Calculations on the gas-phase DEA reaction CHF2Cl + e⁻ → CHF2 + Cl⁻ with CCSD(T)//ωB97X-D3(BJ) (remark: not checked against measurements) yield a thermochemical threshold energy at 0 K of 0.12 eV.